{"compound": "NbPd2(100)", "space_group": "I4/mmm", "system": "5.0-Å-thick slab", "method": "HSE06", "density of states N(E) averaged over approximately EF ± 0.2 eV [states/eV per atom]": 0.396}
{"compound": "TaRh2Ni(100)", "space_group": "I4/mmm", "system": "3.9-Å-thick slab", "method": "r2SCAN", "density of states N(E) averaged over approximately EF ± 0.2 eV [states/eV per atom]": 0.777}
{"compound": "CaScPt2Al", "space_group": "I-4m2", "method": "PBEsol", "density of states N(E) averaged over approximately EF ± 0.2 eV [states/eV per atom]": 0.543, "G_Hill [GPa]": 26.70, "isotropic Young's modulus in the Voigt–Reuss–Hill (VRH) scheme [GPa]": 73.75, "elastic tensor component C11 [GPa]": 119.0, "elastic tensor component C12 [GPa]": 89.61, "elastic tensor component C13 [GPa]": 87.28}
{"compound": "FeCu2Al4(101)", "space_group": "I4/mmm", "system": "7.6-Å-thick slab", "method": "HSE06", "density of states N(E) averaged over approximately EF ± 0.2 eV [states/eV per atom]": 0.462}
{"compound": "orthorhombic perovskite calcium ruthenium trioxide(001)", "system": "5.3-Å-thick slab", "method": "PBEsol", "density of states N(E) averaged over approximately EF ± 0.2 eV [states/eV per atom]": 0.637, "spin polarization around the Fermi energy [%]": -17.52}
{"compound": "HfTiNi2", "space_group": "P21/m", "system": "(100) surface, 9.5 Å film", "method": "r2SCAN", "density of states N(E) averaged over approximately EF ± 0.2 eV [states/eV per atom]": 0.672}
{"compound": "ZrTiSi", "system": "(001)-oriented slab, approximately 7 Å thick, indexed in the ordered unit cell, with V on the outermost Zr sites", "method": "PBEsol+SOC", "density of states N(E) averaged over approximately EF ± 0.2 eV [states/eV per atom]": 0.879, "maximum local spin moment [Bohr magnetons]": 0.475, "maximum absolute site-resolved orbital moment m_orb [Bohr magnetons]": 0.003}
{"compound": "BaAuO2", "space_group": "P63/mmc", "system": "(11-20) surface, 6.3 Å film", "method": "r2SCAN", "remark": "doubtful: a missing or small moment may come from starting with too little spin, or none", "density of states N(E) averaged over approximately EF ± 0.2 eV [states/eV per atom]": 1.720}
{"compound": "Si3C2Ge(010)", "space_group": "Cm", "system": "9.3-Å-thick slab", "method": "LDA", "density of states N(E) averaged over approximately EF ± 0.2 eV [states/eV per atom]": 0.233}
{"compound": "Pt3Si", "space_group": "Pnma", "system": "(001) surface, 11.0 Å film", "method": "PBEsol", "density of states N(E) averaged over approximately EF ± 0.2 eV [states/eV per atom]": 0.463}
{"compound": "WCuAl(0001)", "space_group": "P3112", "system": "8.5-Å-thick slab", "method": "HSE06", "density of states N(E) averaged over approximately EF ± 0.2 eV [states/eV per atom]": 0.455}
{"compound": "V3CrMn(001)", "space_group": "Cmcm", "system": "6.1-Å-thick slab", "method": "r2SCAN+rVV10", "density of states N(E) averaged over approximately EF ± 0.2 eV [states/eV per atom]": 1.086}
{"compound": "MgPtAs", "space_group": "F-43m", "system": "(110) surface, 10.7 Å film", "method": "r2SCAN+SOC", "density of states N(E) averaged over approximately EF ± 0.2 eV [states/eV per atom]": 0.370}
{"compound": "Pt7Au2(0001)", "space_group": "P-31m", "system": "6.9-Å-thick slab", "method": "TM", "density of states N(E) averaged over approximately EF ± 0.2 eV [states/eV per atom]": 1.746}
{"compound": "Pd3Sn4(10-11)", "space_group": "R-3m", "system": "7.3-Å-thick slab", "method": "r2SCAN", "remark": "doubtful", "density of states N(E) averaged over approximately EF ± 0.2 eV [states/eV per atom]": 0.414}
{"compound": "La2Cu2Ga", "space_group": "Immm", "method": "r2SCAN+SOC", "density of states N(E) averaged over approximately EF ± 0.2 eV [states/eV per atom]": 0.881}
{"compound": "Ba2CaCu2ZnO6(101)", "space_group": "P4/mmm", "system": "7.3-Å-thick slab", "method": "WC", "density of states N(E) averaged over approximately EF ± 0.2 eV [states/eV per atom]": 0.463}
{"compound": "MgNb2Ir3", "space_group": "P4/mmm", "system": "(110) surface, 8.3 Å film", "method": "LDA", "remark": "doubtful", "density of states N(E) averaged over approximately EF ± 0.2 eV [states/eV per atom]": 0.699}
{"compound": "LaRhAsF(101)", "space_group": "P4/nmm", "system": "10.9-Å-thick slab", "method": "r2SCAN", "density of states N(E) averaged over approximately EF ± 0.2 eV [states/eV per atom]": 0.327}
{"compound": "CaMgYZn(110)", "space_group": "F-43m", "system": "10.4-Å-thick slab", "method": "r2SCAN", "density of states N(E) averaged over approximately EF ± 0.2 eV [states/eV per atom]": 0.756}
{"compound": "WIr3(100)", "space_group": "Pmmn", "system": "8.7-Å-thick slab", "method": "BEEF-vdW", "density of states N(E) averaged over approximately EF ± 0.2 eV [states/eV per atom]": 0.788}
{"compound": "Nb3MoAl2C2", "space_group": "P3m1", "method": "r2SCAN+SOC", "density of states N(E) averaged over approximately EF ± 0.2 eV [states/eV per atom]": 0.374}
{"compound": "NaCl-type cerium antimonide(001)", "system": "9.4-Å-thick slab", "method": "r2SCAN", "density of states N(E) averaged over approximately EF ± 0.2 eV [states/eV per atom]": 0.688, "spin polarization around the Fermi energy [%]": 93.19, "maximum local spin moment [Bohr magnetons]": 1.007}
{"compound": "CaY2Te3(11-20)", "space_group": "P-3m1", "system": "6.5-Å-thick slab", "method": "PBEsol", "density of states N(E) averaged over approximately EF ± 0.2 eV [states/eV per atom]": 0.420}
{"compound": "MoCo2Al", "space_group": "Fm-3m", "system": "(110) surface, 10.3 Å film", "method": "PBEsol", "density of states N(E) averaged over approximately EF ± 0.2 eV [states/eV per atom]": 0.765, "spin polarization around the Fermi energy [%]": 17.94, "maximum local spin moment [Bohr magnetons]": 1.118}
{"compound": "Ag4Cu", "space_group": "P4/mmm", "method": "r2SCAN+D3(BJ)", "density of states N(E) averaged over approximately EF ± 0.2 eV [states/eV per atom]": 0.268}
{"compound": "Au4Al", "space_group": "I4/m", "method": "SCAN+rVV10", "density of states N(E) averaged over approximately EF ± 0.2 eV [states/eV per atom]": 0.282}
{"compound": "TaCuGe(001)", "space_group": "Pnma", "system": "14.7-Å-thick slab", "method": "HSE06", "density of states N(E) averaged over approximately EF ± 0.2 eV [states/eV per atom]": 0.296}
{"compound": "Au7In6Sb2(10-10)", "space_group": "P-3m1", "system": "7.9-Å-thick slab", "method": "HSE06", "density of states N(E) averaged over approximately EF ± 0.2 eV [states/eV per atom]": 0.260}
{"compound": "B2 ScZn(110)", "system": "11.7-Å-thick slab", "method": "r2SCAN+D3(BJ)-ATM", "density of states N(E) averaged over approximately EF ± 0.2 eV [states/eV per atom]": 0.889}
{"compound": "CaIrNiP2(100)", "space_group": "I-4m2", "system": "7.9-Å-thick slab", "method": "LDA", "density of states N(E) averaged over approximately EF ± 0.2 eV [states/eV per atom]": 0.443}
{"compound": "Li2IrSi3(10-10)", "space_group": "P63/mmc", "system": "8.6-Å-thick slab", "method": "vdW-DF2", "density of states N(E) averaged over approximately EF ± 0.2 eV [states/eV per atom]": 0.309}